Simulation summary

HSE predicts that RuNiAl2 (P4/mmm) (remark: without LO-TO splitting) has a highest-frequency Γ mode without LO–TO splitting of 411 1/cm.
SevenNet-l3i5 (machine-learned potential) predicts that a two-dimensional (2D) nanosheet of titanium(IV) sulfide (TiS2) (remark: without LO-TO splitting) has a highest-frequency Γ mode without LO–TO splitting of 384 1/cm.